DFT results

| compound | symmetry | theory | formation energy [eV per atom] | observed |
|---|---|---|---|---|
| Pb2ZrTiO6 | P4mm | r2SCAN+rVV10 | -2.68 | - |
| Ba$_{2}$Bi$_{2}$O$_{7}$ | Imma | r2SCAN+rVV10 | -1.90 | - |
| La$_{2}$ScNiPt$_{2}$C$_{4}$ | Pmm2 | DFT-r2SCAN | -0.58 | - |
| WReCo$_{4}$B$_{2}$ | Amm2 | DFT-r2SCAN | -0.14 | - |
| TaPd$_{2}$Se$_{4}$ | Pbam | r2SCAN+rVV10 | -0.57 | - |
| CaCoCrVSe$_{6}$ | P1 | DFT-r2SCAN | -0.96 | - |
| Sc$_{2}$IrO$_{5}$ | P$\bar{1}$ | DFT-r2SCAN | -2.60 | - |
| Ba3CaGeN4 | P1 | DFT-r2SCAN | -0.75 | - |
| Fe3Co3Rh2 | Amm2 | DFT-r2SCAN | -0.12 | - |
| Cu$_{2}$RhO$_{2}$F | Pnma | DFT-r2SCAN | -0.94 | - |
| Sc$_{2}$CrMoN$_{5}$ | P2/m | DFT-r2SCAN | -1.23 | - |
| CsMoO$_{3}$F | P$\bar{4}$2$_{1}$m | r2SCAN+rVV10 | -2.50 | - |
| AlCr4O12 | R3c | r2SCAN+U | -1.98 | - |
| CsCl-type HfOs | - | SCAN | -0.82 | formation enthalpy -93.4 kJ/mol |
| In2CrO3 | P1 | r2SCAN+U | -1.73 | - |
| Zn$_{3}$Bi | P3 | r2SCAN+rVV10 | 0.08 | - |
| Na$_{4}$Mn$_{2}$Sc$_{3}$RhO$_{10}$ | Cm | DFT-r2SCAN | -2.52 | - |
| Ta$_{4}$Si$_{3}$ | Cmcm | DFT-r2SCAN | -0.41 | - |
| MnSi$_{2}$Bi | C2/m | r2SCAN+rVV10 | -0.14 | - |
| BeAlVSiO6 | Pna21 | r2SCAN+U | -2.99 | - |
| InC$_{2}$ | P$\bar{3}$m1 | r2SCAN+rVV10 | 0.03 | - |
| GeSeS$_{3}$ | C2 | r2SCAN+rVV10 | -0.13 | - |
| BeNiHfS4 | Pnma | r2SCAN+rVV10 | -1.18 | - |
| Zn$_{3}$Fe$_{2}$GeS$_{8}$ | P$\bar{4}$2$_{1}$c | DFT-r2SCAN | -0.66 | - |